Simulation summary

[transition-state theory on optB88-vdW//r2SCAN+rVV10] clean TiN (100) facet, tricarbonyl(trimethylenemethane)ruthenium adsorbed on a full inhibitor layer of butanal (bound by butanal → C4H7O* + ½ H2; 5.6 per nm²), 1.78 nm² cell, gas at 10 Pa (remark: not checked against measurements; its electronic state is in doubt; with estimated vibrations): log₁₀ of the equilibrium fractional surface coverage of the undissociated molecule at 250 °C, reactions excluded = -8.2
[transition-state theory on r2SCAN+rVV10] bare tungsten(110), HfCl4 adsorbed on a full inhibitor layer of (dimethylamino)trimethylsilane (bound by SiMe3(NMe2) → SiC5H14N* + ½ H2; 2.0 per nm²), less one molecule per cell,, 1.48 nm² cell, gas at 10 Pa (remark: not checked against measurements; with estimated vibrations): log₁₀ of the equilibrium fractional surface coverage of the undissociated molecule at 250 °C, reactions excluded = 0.0
[transition-state theory on rev-vdW-DF2//r2SCAN+rVV10] amorphous Al2O3 with 7.2 OH per nm², MoCl5 adsorbed on a full inhibitor layer of benzotriazole (bound by benzotriazole + OH* → C6H4N3* + H2O; 3.6 per nm²), less one molecule per cell,, 1.11 nm² cell, gas at 10 Pa (remark: not checked against measurements; one patch of a glass that a learned potential made; the slab has a lower form; with estimated vibrations): log₁₀ of the equilibrium fractional surface coverage of the undissociated molecule at 400 °C, reactions excluded = -5.1
[transition-state theory on ωB97M-V//r2SCAN+rVV10] dried a-SiO2 substrate with strained Si exposed at the surface and free OH at 1.4 groups/nm², Mo(CO)6 adsorbed, 1.45 nm² cell, gas at 10 Pa (remark: not checked against measurements; one patch of a glass that a learned potential made; the slab has a lower form): log₁₀ of the equilibrium fractional surface coverage of the undissociated molecule at 250 °C, reactions excluded = -7.3
[transition-state theory on rev-vdW-DF2//r2SCAN+rVV10] bare molybdenum(110), HfCl4 adsorbed on a full inhibitor layer of aniline (bound by aniline → C6H6N* + ½ H2; 2.6 per nm²), 1.54 nm² cell, gas at 10 Pa (remark: not checked against measurements; with estimated vibrations): log₁₀ of the equilibrium fractional surface coverage of the undissociated molecule at 250 °C, reactions excluded = -8.9
[transition-state theory on rev-vdW-DF2//r2SCAN+rVV10] amorphous HfO2 with 6.7 OH per nm², (3-aminopropyl)triethoxysilane adsorbed, 1.19 nm² cell, gas at 10 Pa (remark: not checked against measurements; one patch of a glass that a learned potential made): log₁₀ of the equilibrium fractional surface coverage of the undissociated molecule at 250 °C, reactions excluded = -1.1
[transition-state theory on r2SCAN+rVV10] bare ruthenium(0001), (1-ethyl-1,4-cyclohexadiene)(ethylbenzene)ruthenium adsorbed on a full inhibitor layer of acetic acid (bound by AcOH → C2H3O2* + ½ H2; 7.6 per nm²), 1.57 nm² cell, gas at 10 Pa (remark: not checked against measurements; with estimated vibrations): log₁₀ of the equilibrium fractional surface coverage of the undissociated molecule at 250 °C, reactions excluded = -10.9
[transition-state theory on rev-vdW-DF2//r2SCAN+rVV10] bare copper(111), (dimethylamino)trimethylsilane adsorbed, 0.88 nm² cell, gas at 10 Pa (remark: this method missed its lab check on desorption): log₁₀ of the equilibrium fractional surface coverage of the undissociated molecule at 250 °C, reactions excluded = -8.0
[transition-state theory on rev-vdW-DF2//r2SCAN+rVV10] Cu2O(100) with a bridging OH density of 5.6 nm⁻², as a model of the native oxide on Cu, bis(cyclopentadienyl)cobalt adsorbed, 1.43 nm² cell, gas at 10 Pa (remark: not checked against measurements): log₁₀ of the equilibrium fractional surface coverage of the undissociated molecule at 250 °C, reactions excluded = -7.8
[transition-state theory on HSE06-D3(BJ)//r2SCAN+rVV10] amorphous Si3N4 with 4.3 NH2 and 4.3 NH per nm², tetraisopropoxohafnium adsorbed on a full inhibitor layer of acetylacetone (enol) (bound by Hacac + NH2* → C5H7O2* + NH3; 3.4 per nm²), 1.16 nm² cell, gas at 10 Pa (remark: not checked against measurements; crowded by its periodic images; one patch of a glass that a learned potential made; the slab has a lower form; with estimated vibrations): log₁₀ of the equilibrium fractional surface coverage of the undissociated molecule at 250 °C, reactions excluded = -6.7